Simulation summary

HSE gives a nanosheet of BrIn4S5 (middle dopant pair) a calculated largest spacing between adjacent energy levels near the Fermi level of 2.131 eV and a calculated HOMO-LUMO gap of 0.198 eV.

HSE predicts that Br3SnTl (R3c) has a calculated largest spacing between adjacent energy levels near the Fermi level of 1.923 eV and a calculated HOMO-LUMO gap of 1.923 eV.

r²SCAN predicts that La2O5Sr2 (Cmce) has a calculated largest spacing between adjacent energy levels near the Fermi level of 3.919 eV and a calculated HOMO-LUMO gap of 3.919 eV.

HISS predicts that In2N6Sc3Y (P-3m1) has a calculated largest spacing between adjacent energy levels near the Fermi level of 2.537 eV and a calculated HOMO-LUMO gap of 2.537 eV.

r²SCAN gives Ge6STe5 (P1) a calculated largest spacing between adjacent energy levels near the Fermi level of 0.364 eV and a calculated HOMO-LUMO gap of 0.364 eV.

DD-PBE0 predicts that indium substituting for tin (In_Sn) in O5SnW (C2) (1/4 substitution) (remark: doubtful) has a calculated largest spacing between adjacent energy levels near the Fermi level of 2.089 eV.

HSE12 predicts that tellurium substituting for sulfur (Te_S) in stannite Cu2S4SiZn (I-42m) (1/16 substitution) has a calculated largest spacing between adjacent energy levels near the Fermi level of 2.408 eV and a calculated HOMO-LUMO gap of 2.408 eV. Experiment gives undoped Cu2S4SiZn (β) an optical gap of 3.2 eV (powder, approximate, edge from α/β mixture, diffuse reflectance).

HSEsol gives a neutral boron-site vacancy (V_B) in zinc-blende BN (calculated in a cell of 54 atoms) a calculated largest spacing between adjacent energy levels near the Fermi level of 2.991 eV, a calculated HOMO-LUMO gap of 1.102 eV, a total spin magnetic moment of the cell of 2.999 Bohr magnetons and a largest atomic spin magnetic moment of 0.486 Bohr magnetons. As measured, undoped BN (cubic, F-43m) has a band gap of 6.4 eV.

r2SCAN+rVV10 gives cadmium substituting for gallium (Cd_Ga) in AgF6Fr2Ga (Fm-3m) (1/4 substitution) a calculated largest spacing between adjacent energy levels near the Fermi level of 2.864 eV and a calculated HOMO-LUMO gap of 0.000 eV.

vdW-DF-C09 predicts that GaIn3Se2Te2 (Pm) has a calculated largest spacing between adjacent energy levels near the Fermi level of 0.244 eV and a calculated HOMO-LUMO gap of 0.244 eV.

HSE gives tin substituting for antimony (Sn_Sb) (site 2 of 2) in AgBaSb (P-6m2) (1/12 substitution) a calculated largest spacing between adjacent energy levels near the Fermi level of 0.362 eV and a calculated HOMO-LUMO gap of 0.000 eV.

LDA gives a neutral iodine-site vacancy (V_I) (next to 2 Zn) in ordered Cd0.5Zn0.5I2 (P-4m2) (calculated in a cell of 24 atoms) a calculated largest spacing between adjacent energy levels near the Fermi level of 1.094 eV and a calculated HOMO-LUMO gap of 0.000 eV.

rev-vdW-DF2 gives a neutral Te vacancy in a sheet of In2TeS (36-atom cell) a calculated largest spacing between adjacent energy levels near the Fermi level of 0.817 eV and a calculated HOMO-LUMO gap of 0.817 eV.

MS1 gives Sn substituting for Ge in GeSi4C5 (C2) (1 in 4) a calculated largest spacing between adjacent energy levels near the Fermi level of 1.169 eV and a calculated HOMO-LUMO gap of 1.169 eV.

HSE gives AlGa2In3N6 (R3) a calculated largest spacing between adjacent energy levels near the Fermi level of 1.789 eV and a calculated HOMO-LUMO gap of 1.789 eV.

M08-SO predicts that rock-salt OZn has a calculated largest spacing between adjacent energy levels near the Fermi level of 6.042 eV and a calculated HOMO-LUMO gap of 6.042 eV. As measured, OZn (P63mc) has a band gap of 3.2 eV (bulk).

LDA gives a neutral tellurium-site vacancy (V_Te) (site 1 of 3) in ordered CdSe0.5Te0.5 (Pmm2) (calculated in a cell of 24 atoms) a calculated largest spacing between adjacent energy levels near the Fermi level of 0.612 eV and a calculated HOMO-LUMO gap of 0.612 eV.

AM05 gives cobalt substituting for aluminum (Co_Al) in cubic double perovskite AlNbO6Sr2 (1/4 substitution) a calculated largest spacing between adjacent energy levels near the Fermi level of 0.909 eV and a calculated HOMO-LUMO gap of 0.909 eV.

r2SCAN+D3(BJ)-ATM gives a neutral Br vacancy (site 2 of 2) in Cs4AuBr3 (Cmmm) (32-atom cell) a calculated largest spacing between adjacent energy levels near the Fermi level of 3.075 eV and a calculated HOMO-LUMO gap of 0.469 eV.

HSE predicts that a neutral nitrogen-site vacancy (V_N) (site 6 of 6) in Al2GaN6Sc3 (Pm) (calculated in a cell of 24 atoms) has a calculated largest spacing between adjacent energy levels near the Fermi level of 1.320 eV and a calculated HOMO-LUMO gap of 0.000 eV.

optB86b-vdW predicts that ruthenium substituting for cadmium (Ru_Cd) in CCdN2 (R-3m) (1/8 substitution) (remark: doubtful) has a calculated largest spacing between adjacent energy levels near the Fermi level of 1.065 eV.

HSE gives sulfur substituting for oxygen (S_O) (next to 3 Ga) in Ga4O8Ti (P-1) (1/16 substitution) a calculated largest spacing between adjacent energy levels near the Fermi level of 3.854 eV and a calculated HOMO-LUMO gap of 3.854 eV.

GW (G0W0 from r2SCAN) gives yttrium substituting for scandium (Y_Sc) (5-fold site) in O5Sc2Zn2 (R3m) (1/8 substitution) a calculated largest spacing between adjacent energy levels near the Fermi level of 4.018 eV and a calculated HOMO-LUMO gap of 4.018 eV.

r2SCAN+D4 predicts that lithium substituting for mercury (Li_Hg) (site 3 of 3) in Cd2Hg3Te7Zn2 (P1) (1/6 substitution) has a calculated largest spacing between adjacent energy levels near the Fermi level of 0.762 eV and a calculated HOMO-LUMO gap of 0.000 eV.

HSE gives a neutral sodium interstitial (Na_i) in AlNaP2S6 (Fdd2) (calculated in a cell of 40 atoms) a calculated largest spacing between adjacent energy levels near the Fermi level of 3.473 eV and a calculated HOMO-LUMO gap of 0.000 eV.

CAM-B3LYP predicts that Pb3S5Zn2 (C2/m) has a calculated largest spacing between adjacent energy levels near the Fermi level of 3.706 eV and a calculated HOMO-LUMO gap of 3.706 eV.

B3PW91 gives MgNi4O8 (R-3m) (remark: not the ground state) a calculated largest spacing between adjacent energy levels near the Fermi level of 1.949 eV, a calculated HOMO-LUMO gap of 1.949 eV and a largest atomic spin magnetic moment of 1.690 Bohr magnetons.

N12 predicts that bromine substituting for selenium (Br_Se) (site 2 of 2) in Ca5MnSe6 (C2/m) (1/18 substitution) has a calculated largest spacing between adjacent energy levels near the Fermi level of 1.037 eV and a calculated HOMO-LUMO gap of 0.000 eV.

r²SCAN predicts that BaSe4Sn2Sr (P2/m) has a calculated largest spacing between adjacent energy levels near the Fermi level of 1.308 eV and a calculated HOMO-LUMO gap of 1.308 eV.

GGA-PBEsol predicts that In4AlP3As2 (Imm2) (remark: doubtful: it relaxed to a cell whose proportions differ from the given one's by over 8%) has a calculated largest spacing between adjacent energy levels near the Fermi level of 0.548 eV and a calculated HOMO-LUMO gap of 0.548 eV.

LC-ωPBE predicts that Hg substituting for Zn in CdZnO2 (P-4m2) (1 in 8) has a calculated largest spacing between adjacent energy levels near the Fermi level of 6.378 eV and a calculated HOMO-LUMO gap of 6.378 eV.

PBEsol0 gives Br substituting for F (site 3 of 3) in In2F3 (P-1) (1 in 18) (remark: doubtful: it relaxed to a cell whose proportions differ from the given one's by over 8%) a calculated largest spacing between adjacent energy levels near the Fermi level of 2.410 eV and a calculated HOMO-LUMO gap of 2.410 eV.